Computed values

According to PBEsol on HSE06 geometries, a pair made of a substitutional aluminum impurity at the lanthanum site and a substitutional zirconium impurity at the lanthanum site in A-La<sub>2</sub>O<sub>3</sub> (charge 0, spin 1/2, about Cs symmetry, nucleus: La with 7 O at 2.37 to 2.78 Å, 6.43 Å from the atom with the most spin, mean of 2 alike) (remark: hardly checked against measurements for such a metal; this charge is never the stable one; the isotropic part lacks core polarization) has an isotropic ¹³⁹La hyperfine coupling a of 10.8 MHz and an axial ¹³⁹La hyperfine coupling b (A∥ = a + 2b) of -0.17 MHz.